{"formula": "orthorhombic Fe4PtNi3", "sg": "No. 51", "case": "neutral oxygen interstitial defect (O_i), 32-atom simulation cell, with respect to the elemental phases", "xc": "DFT (r2SCAN)", "formation energy [eV]": 0.10}
{"formula": "tetragonal Tl2SeBr6", "sg": "No. 87", "case": "neutral selenium antisite on the bromine site (Se_Br) (site 1 of 2), 36-atom simulation cell, with respect to the elemental phases", "xc": "MACE-MPA-0 (machine-learned potential)", "formation energy [eV]": 1.02}
{"formula": "tetragonal TaNbO4", "sg": "No. 80", "case": "neutral oxygen vacancy defect (Vac_O) (site 4 of 4), 24-atom simulation cell, with respect to the elemental phases", "xc": "hybrid DFT (HSE06)", "formation energy [eV]": 6.23}
{"formula": "orthorhombic Nb3Mo13", "sg": "No. 38", "case": "neutral carbon interstitial defect (C_i), supercell size: 32 atoms, chemical potential limit: Mo-rich", "xc": "r2SCAN+SOC", "remark": "doubtful: it includes the strain energy of another functional's geometry", "formation energy [eV]": 1.07}